Calculated properties

Formula	Case	Method	Remark	Result
bare RuAl(110) surface	C atom (bonded to 3 H and C; C-C 1.53 Å; one of 2 alike) of intact adsorbed GaEt3, coverage 1.00 per nm²	RPBE ΔSCF on r²SCAN+rVV10 geometries	its lab check passed, but had no case like this; partly dissociated, with a bond stretched by over 18%; at best metastable, as a reacted form is lower	C 1s BE (vs. E_F, one-point calibration to experiment) 284.59 eV
(101) face of alpha-cristobalite SiO₂ carrying 4.9 hydroxyls per square nanometre as single silanols	C atom (in C5H15N2Si; bonded to 3 H and Si) of the adsorbed product of the step O-H* + SiMe2(NMe2)2 → O-SiMe(NMe2)2* + CH4, coverage 0.61 per nm²	r²SCAN ΔSCF on r²SCAN+rVV10 geometries	its lab check passed, but had no case like this; the product may have lower forms	E_B(C 1s) (adsorbate-free surface E_vac = 0, calibrated to one experimental line) 289.81 eV
β-Si3N4(0001) with 6.0 NH2 and 6.0 NH per nm²	C atom (in C2H5Zn; bonded to 2 H, C and Zn) of the adsorbed product of the step N-H* + ZnEt2 → N-ZnEt* + C2H6, coverage 0.67 per nm²	r²SCAN ΔSCF on r²SCAN+rVV10 geometries	its lab check passed, but had no case like this; the product may have lower forms	E_B(C 1s) (adsorbate-free surface E_vac = 0, calibrated to one experimental line) 287.45 eV
bare Ru(0001)	C atom (bonded to H, 2 C and Ru; one of 6 alike) of intact adsorbed RuCp2, coverage 0.99 per nm²	PBEsol ΔSCF on r²SCAN+rVV10 geometries	its lab check passed, but had no case like this; partly dissociated, with a bond stretched by over 18%; at best metastable, as a reacted form is lower	C 1s BE (vs. E_F, one-point calibration to experiment) 284.73 eV
hydroxylated m-HfO₂(1̄11) with terminal and bridging OH coverages of 2.3 and 2.3 nm⁻²	C atom (bonded to 2 F and 2 C; one of 4 alike) of intact adsorbed octafluorocyclobutane, coverage 0.76 per nm²	r²SCAN ΔSCF on r²SCAN+rVV10 geometries	its lab check passed, but had no case like this	E_B(C 1s) (adsorbate-free surface E_vac = 0, calibrated to one experimental line) 296.63 eV
clean (010)-oriented NiSi surface (Pnma convention, b shorter than a and c)	C atom (in C2H5; bonded to 2 H and C, and to Si of the surface) of reacted AlEt3 (split into C4H10Al (on Ni) and C2H5 (on Si)), coverage 0.89 per nm²	r²SCAN ΔSCF on r²SCAN+rVV10 geometries	its lab check passed, but had no case like this; the thin slab distorts; the surface is metastable, as it has a lower form; other products may be lower	C 1s BE (vs. E_F, one-point calibration to experiment) 283.81 eV
AlN(101̄0) surface with every topmost Al capped by one NH₂ and every topmost N by one H	C atom (in C9H24HfN3; bonded to 2 H, N and C; one of 3 alike) of the adsorbed product of the step N-H* + Hf(NEtMe)4 → N-Hf(NEtMe)3* + HNEtMe, coverage 1.08 per nm²	PBEsol ΔSCF on r²SCAN+rVV10 geometries	its lab check passed, but had no case like this; the product may have lower forms	E_B(C 1s) (adsorbate-free surface E_vac = 0, calibrated to one experimental line) 289.21 eV
Ir(111), with a quarter layer of O in fcc hollows (2×2)	C atom (bonded to 3 H and N; one of 8 alike) of intact adsorbed Ti(NMe2)4, coverage 0.98 per nm²	RPBE ΔSCF on r²SCAN+rVV10 geometries	its lab check passed, but had no case like this; partly dissociated, with a bond stretched by over 18%	C 1s BE (vs. E_F, one-point calibration to experiment) 284.59 eV
gaseous N,N'-diisopropyl-N'',N''-dimethylguanidine (Hguan)	C atom (bonded to H, N and 2 C; C-N 1.47 Å, C-C 1.52 to 1.53 Å), isolated molecule	RPBE ΔSCF on r²SCAN+rVV10 geometries	-	C 1s binding energy (referenced to the vacuum level, calibrated to one measured line) 291.37 eV; C 1s CLS relative to C coordinated to 4 H in an isolated CH₄ molecule 0.53 eV
OH- and H-passivated Si(100)-2×1 (one of each per dimer, OH lining one side of the row and H the other)	C atom (bonded to H, O and 2 C) of intact adsorbed AlMe2(OiPr), coverage 0.85 per nm²	r²SCAN ΔSCF on r²SCAN+rVV10 geometries	its lab check passed, but had no case like this	E_B(C 1s) (adsorbate-free surface E_vac = 0, calibrated to one experimental line) 290.44 eV
clean (110) surface of molybdenum	C atom (in C2H6N; bonded to 3 H and N; one of 2 alike) of reacted Ta(NMe2)5 (split into C8H24N4Ta (on Mo) and C2H6N (on Mo)), coverage 0.89 per nm²	PBEsol ΔSCF on r²SCAN+rVV10 geometries	its lab check passed, but had no case like this; other products may be lower	C 1s BE (vs. E_F, one-point calibration to experiment) 285.34 eV
bare GaN(101̄0) surface	C atom (in C2H3O2; bonded to 3 H and C) of reacted acetic acid (split into C2H3O2 (on Ga) and H (on N)), coverage 1.01 per nm²	r²SCAN ΔSCF on r²SCAN+rVV10 geometries	its lab check passed, but had no case like this; other products may be lower	E_B(C 1s) (adsorbate-free surface E_vac = 0, calibrated to one experimental line) 290.67 eV